* Ba3MgO in Pm-3m, substitutional N impurity at the O site (N(O)), 1 out of 8: LDA density of states within about 0.4 eV of the Fermi level 0.949 states/eV per atom
* antiperovskite La3InN in Pm-3m: r²SCAN density of states within about 0.4 eV of the Fermi level 0.481 states/eV per atom
* In5P4As in C2/m, neutral In-site vacancy (V(In)) (site 1 of 3), calculated in a cell of 30 atoms: PBEsol density of states within about 0.4 eV of the Fermi level 0.532 states/eV per atom
* Mn3Fe2Pd2Ni3 in P4mm, Zn substituting for Mn (site 2 of 3), 8.33% Zn: PBEsol density of states within about 0.4 eV of the Fermi level 0.810 states/eV per atom, spin polarisation near the Fermi level -36.44 %, net spin moment of the cell 73.04 μB, largest spin moment on one atom 3.559 μB
* SrCu in Pnma, neutral B at an interstitial site (B(i)), calculated in a cell of 32 atoms: r2SCAN+SOC density of states within about 0.4 eV of the Fermi level 0.554 states/eV per atom
* TaRuB in Pmma, neutral Ta-site vacancy (V(Ta)) (11-fold site), calculated in a cell of 36 atoms: SOGGA11 density of states within about 0.4 eV of the Fermi level 0.358 states/eV per atom
* SrPd4In in F-43m, substitutional K impurity at the Sr site (K(Sr)), dopant: K, 12.5%: r²SCAN density of states within about 0.4 eV of the Fermi level 0.432 states/eV per atom
* V3C in Cmcm, S substituting for C, 1 in 6: r2SCAN+rVV10 density of states within about 0.4 eV of the Fermi level 0.501 states/eV per atom
* AlB2-type chromium diboride, substitutional Ti impurity at the Cr site (Ti(Cr)), 1 out of 8: PBEsol+SOC density of states within about 0.4 eV of the Fermi level 0.638 states/eV per atom, net spin moment of the cell 7.924 μB, largest spin moment on one atom 1.305 μB, largest orbital moment on one atom, in size 0.025 μB
* Mo4RuPt2Ni in Amm2: PBEsol density of states within about 0.4 eV of the Fermi level 0.952 states/eV per atom
* Hf3Ta4C7 in R-3m: r²SCAN density of states within about 0.4 eV of the Fermi level 0.232 states/eV per atom
* IrGe4 in P3121, Ag substituting for Ge (site 1 of 3), 1 in 24: r²SCAN density of states within about 0.4 eV of the Fermi level 0.250 states/eV per atom
* In2TeSe in R-3m, neutral In-site vacancy (V(In)), calculated in a cell of 28 atoms: PBEsol density of states within about 0.4 eV of the Fermi level 0.394 states/eV per atom
* V5W11 in P4/mmm, neutral W-site vacancy (v(W)) (site 3 of 4), calculated in a cell of 32 atoms: BLYP density of states within about 0.4 eV of the Fermi level 0.690 states/eV per atom
* Ba2CuO3 in Immm, substitutional Zn impurity at the Cu site (Zn(Cu)), 1 out of 5: r²SCAN density of states within about 0.4 eV of the Fermi level 0.137 states/eV per atom
* W3SiO8 in C222: WC density of states within about 0.4 eV of the Fermi level 0.309 states/eV per atom